Computed values

LiSr2Zn2GaN4 (space group P21/m) / HSE06 / calculated electronic band gap 2.28 eV
Li3InGeSe5 (space group Pna21) / HSE06 / calculated electronic band gap 2.77 eV
LaNb7Cr16 (space group P-43m) / r²SCAN / calculated electronic band gap 0.00 eV
Cs20Li2Ag8BiTa9Te40 (space group F222) / r²SCAN+rVV10 / calculated electronic band gap 0.65 eV